Computed values

According to SG4, scheelite-type calcium selenate has a direction-averaged hole mass mh (harmonic mean) of 6.402 m0.
At the r2SCAN+D3(BJ) level, Ga2SeS [P63mc] shows a direction-averaged hole mass mh (harmonic mean) of 0.404 m0.
According to BEEF-vdW, LaScAg2Cd2P4 [P3m1] (periodic 2/2 multilayer) has a direction-averaged hole mass mh (harmonic mean) of 0.215 m0.
According to MS-B86bl, MgYCuAsP [P3m1] (periodic 1/1 multilayer) has a direction-averaged hole mass mh (harmonic mean) of 0.294 m0.
At the PBEsol level, ZrSnO4 [Cmmm] (1 + 1 superlattice) shows a direction-averaged hole mass mh (harmonic mean) of 1.696 m0.
According to TM, Zn2SeS [P-4m2] (periodic 3/3 multilayer) has a direction-averaged hole mass mh (harmonic mean) of 0.356 m0.
According to PBEsol, BiSbTe2Se2 [C2/m] (periodic 2/2 multilayer) (remark: doubtful) has a direction-averaged hole mass mh (harmonic mean) of 0.133 m0.
According to MS2, Ba2CPNIBr [Cm] (periodic 1/1 multilayer) has a direction-averaged hole mass mh (harmonic mean) of 2.069 m0 and a 50th-percentile optical transition energy of 6.712 eV.
At the HSEsol level, Li3AgH4Se2S2 [P1] (1 + 1 superlattice) shows a direction-averaged hole mass mh (harmonic mean) of 0.813 m0.
According to HSE06, ScNbN2 [R3m] has a direction-averaged hole mass mh (harmonic mean) of 0.114 m0.
According to vdW-DF-cx, YLuTa2S8 [P2/m] (periodic 1/1 multilayer) (remark: doubtful: the gap is so narrow that the bands may be inverted) has a direction-averaged hole mass mh (harmonic mean) of 0.281 m0.
At the r2SCAN level, HfZrRu2N4 [P2/m] (remark: doubtful) shows a direction-averaged hole mass mh (harmonic mean) of 0.685 m0.
At the r2SCAN level, SrCdBiH [P4/nmm] shows a direction-averaged hole mass mh (harmonic mean) of 0.304 m0 and a 50th-percentile optical transition energy of 3.137 eV.
At the PBEsol level, CaMgNbN3 [C2] shows a direction-averaged hole mass mh (harmonic mean) of 0.594 m0.
According to r2SCAN+D4, chalcopyrite magnesium silicon arsenide has a direction-averaged hole mass mh (harmonic mean) of 0.268 m0.
At the SCAN level, SrPbH2O2ClBr [P3m1] (periodic 1/1 multilayer) shows a direction-averaged hole mass mh (harmonic mean) of 1.802 m0 and a 50th-percentile optical transition energy of 7.827 eV.